Calculations on substitutional Cl on the Ir site at the Σ3 (112)[11̄0] symmetric tilt grain boundary of CsCl-type IrAl (one solute atom per 0.88 nm²) with DFT-PBEsol (remark: not checked against measurements) yield an E_seg at the most stable segregation site, relative to a substitutional site in bulk IrAl (negative if bound) of -1.31 eV.